Calculated properties

tetragonal CuSr₂ (I4/mmm) / DFT (PBEsol) / K0: 22 GPa
V2MoPd (P4/mmm), (110) surface, 6.5 Å film / r2SCAN meta-GGA / D(E) averaged from about 0.2 eV below to about 0.2 eV above EF: 0.945 states/eV per atom
RuPdGaAl (Pmmm), Zn substituting for Ga, 1 in 8 / r2SCAN meta-GGA / lattice parameter along the a axis: 3.089 Å / unit-cell edge length b: 4.199 Å / unit-cell edge length c: 4.210 Å / ⟨d⟩ from the doped site to its 8 NNs: 2.626 Å / relative change in volume per atom: -0.175 %
tetragonal YbOBr (ytterbium oxide bromide) (P4/nmm), isolated sheet, 3 layers / optB86b-vdW (remark: 4f levels left out) / IP: 7.3 eV